Calculated properties

La5IrPb2 (Pbam, orthorhombic), (201)-oriented surface
functional: r²SCAN+rVV10
E_surf: 0.9 J/m²

Cs2ZrO3 (Cmcm), (100) surface
functional: DFT-r2SCAN
E_surf: 0.3 J/m²

ZnSe (P6_3mc, hexagonal), (11-21)-oriented surface
functional: r²SCAN+rVV10
E_surf: 0.6 J/m²
experiment: ZnSe (F-43m): surface energy 0.6 J/m² ((110) face, fracture energy, fracture experiments)

VPd3 (Pm-3m, cubic), (221)-oriented surface
functional: DFT-r2SCAN
E_surf: 1.8 J/m²

Ti3CoN (Cmcm, orthorhombic), (011)-oriented surface
functional: DFT-r2SCAN
E_surf: 2.3 J/m²

GdFe2SiC (Cmcm, orthorhombic), (112)-oriented surface
functional: DFT-r2SCAN
E_surf: 1.7 J/m²

GaZr6N3 (P2_1/m, monoclinic), (10-1)-oriented surface
functional: DFT (LDA)
E_surf: 2.0 J/m²

Ag2In2Te3S (C2), (001) surface
functional: r²SCAN+rVV10
E_surf: 0.4 J/m²

Zr5CuPb3 (P6_3/mcm, hexagonal), (10-10)-oriented surface
functional: r²SCAN+rVV10
E_surf: 1.5 J/m²

Ba2GdMoO6 (I4/m, tetragonal), (1-10)-oriented surface
functional: DFT-r2SCAN
E_surf: 1.0 J/m²

α-WC, (11-20)-oriented surface
functional: DFT-r2SCAN
E_surf: 4.0 J/m²
experiment: WC (P-6m2): mean surface energy 2.8 J/m²

Cu2HgGeTe3Se (Cm, monoclinic), (100)-oriented surface
functional: r²SCAN+rVV10
E_surf: 0.5 J/m²

NbRh (P4/mmm), (101) surface
functional: DFT-r2SCAN
E_surf: 2.4 J/m²

Pd9Si2 (Pnma, orthorhombic), (101)-oriented surface
functional: DFT-r2SCAN
E_surf: 1.6 J/m²

La3Ni3Zn (Cmcm, orthorhombic), (041)-oriented surface, spin-restricted
functional: DFT-r2SCAN
E_surf: 0.9 J/m²

Fe2Co5 (C2/m), (31-1) surface
functional: DFT-r2SCAN
E_surf: 2.6 J/m²

Mg2CoGa3 (Cmcm), (001) surface
functional: DFT-r2SCAN
E_surf: 0.9 J/m²

CaNi4B (P6/mmm, hexagonal), (20-21)-oriented surface, spin-restricted
functional: DFT-PBEsol
E_surf: 2.0 J/m²

CsPrZnSe3 (Cmcm, orthorhombic), (041)-oriented surface
functional: r²SCAN+rVV10
E_surf: 0.5 J/m²

GaOF (P4_12_12, tetragonal), (302)-oriented surface
functional: DFT-r2SCAN
E_surf: 0.9 J/m²

Hf3GeN2 (P63/mmc), (20-21) surface
functional: DFT-r2SCAN
E_surf: 1.8 J/m²

LaPdO3 (Pnma), (210) surface
functional: DFT-r2SCAN
E_surf: 1.1 J/m²

La2Zr2O7 (Fd-3m, cubic), (331)-oriented surface
functional: DFT-r2SCAN
E_surf: 1.2 J/m²

BaSrLuBiO6 (Pc, monoclinic), (110)-oriented surface
functional: r²SCAN+rVV10
E_surf: 1.4 J/m²

InGeTe2 (R-3m, rhombohedral), (21-34)-oriented surface
functional: r²SCAN+rVV10
E_surf: 0.4 J/m²

LaTiSbO6 (P312, trigonal), (10-11)-oriented surface
functional: DFT-r2SCAN
E_surf: 1.0 J/m²

Ag2BeSnTe4 (I-42m), (112) surface
functional: r²SCAN+rVV10
E_surf: 0.4 J/m²

LaNi4Pt (Cmmm, orthorhombic), (110)-oriented surface
functional: DFT-r2SCAN
E_surf: 1.9 J/m²

Zr4PtGa (P4/mcc, tetragonal), (111)-oriented surface
functional: DFT-r2SCAN
E_surf: 1.9 J/m²

FeGeSi30 (P1, triclinic), (112)-oriented surface, spin-restricted
functional: DFT-r2SCAN
remark: perhaps lowered by a distortion
E_surf: 1.5 J/m²

Zr4HO (I4_1md, tetragonal), (310)-oriented surface
functional: DFT-r2SCAN
E_surf: 1.9 J/m²

YNiGa (Pnma, orthorhombic), (101)-oriented surface, spin-restricted
functional: DFT-r2SCAN
E_surf: 1.1 J/m²